[Hf(C2F3O2)(OH)3(H2O)2] dissolved in water, distorted octahedral, singlet, ligand bound by 1 carboxyl O; ligand, in any protonation state: trifluoroacetate; B3LYP-D4/C-PCM with no outer waters; bond length from Hf to the ligand's carboxyl O 2.232 Å; shortest bond length from Hf to hydroxide 1.996 Å; longest bond length from Hf to hydroxide 2.001 Å; shortest bond length from Hf to water 2.284 Å; longest bond length from Hf to water 2.337 Å